DFT results

Formula & Space group & System & Functional & Remark & ²⁷Al Fermi contact coupling A_iso [MHz] & b(²⁷Al) = (A_∥ − A_iso)/2 [MHz] \\
\hline
wurtzite AlN & P63mc & Ca on Al's site next to interstitial H, charge -1, spin 1/2, about Cs symmetry, nucleus: Al with 4 N at 1.82 to 1.91 Å, 3.91 Å from the atom with the most spin, mean of 2 alike & r2SCAN on HSE06 geometries & this charge is never the stable one; the isotropic part lacks core polarization & 40.8 & 4.08 \\
alpha-alumina & R-3c & gallium–oxygen defect pair (Ga(Al)–O(i)), charge -1, spin 1/2, about C1 symmetry, nucleus: Al with 7 O at 1.86 to 2.15 Å, 1.98 Å from the atom with the most spin, mean of 2 alike & r2SCAN on HSE06 geometries & this charge is never the stable one; the isotropic part lacks core polarization & -26.5 & 0.71 \\